Crystal & System & Method & Remark & Harmonic wavenumber for a supercell of 96 lattice sites with single-k-point sampling [cm⁻¹] \\
\hline
baddeleyite-type hafnium(IV) oxide & pair made of silicon replacing hafnium and silicon replacing hafnium, charge +1, C1 symmetry, local vibrational mode: the 2nd highest of 2, mainly a stretch of O-Si & HSE06 at r²SCAN's lattice & its lab check passed, but had no case like this & 880 \\